Computed values

Calculations on a free-standing (010) film of 6 cation layers cut from polar orthorhombic (Pca21) ZrO2 (polar axis c, 2×1 cell, bare, doped with 1 Sr for Zr and 1 O vacancy per 54 Å² cell, dopants in the second cation layer) with r2SCAN on r2SCAN+rVV10 geometries (remark: the same calculation in r2SCAN+rVV10 missed its lab check; includes a rearrangement of a face with the dopants in the middle) yield a segregation energy from the film center, negative if favorable of 0.168 eV per Sr.
With r2SCAN+rVV10, we obtain for a free-standing (-111) film of 6 cation layers cut from monoclinic (P21/c) Hf0.5Zr0.5O2 (Hf and Zr in alternate planes, with 2 H2O taken up on each face, doped with 1 Sr for Hf and 1 O vacancy per 44 Å² cell, dopants in the outermost cation layer at the face with the higher vacuum level before doping) (remark: this method missed its lab check) a segregation energy from the film center, negative if favorable of -2.230 eV per Sr.